Simulation summary

- AlBNP (P3m1, No. 156), at 5 GPa: M06-2X calculated direct band gap 4.684 eV
- CdF6Ru (R-3, No. 148): DFT-r2SCAN max. atomic spin moment ms 1.325 Bohr magnetons
- As4GeSc2Si3Zr2 (Fmm2, No. 42): PET-MAD-S 1.6 (machine-learned potential) Debye temperature ΘD from the average sound velocity 310.1 K
- CdPd (Pnma, No. 62): DFT-r2SCAN lowest zone-center optical phonon frequency (negative if imaginary) 63.65 1/cm